Simulation summary

Ag at the Σ17 (530)[001] symmetric tilt grain boundary in bcc Mo (1.15 solute atoms per nm²) was studied in r²SCAN (remark: this method missed its lab check), where its segregation energy from its most stable site in bulk Mo (negative if bound) (most stable site) equals -0.89 eV.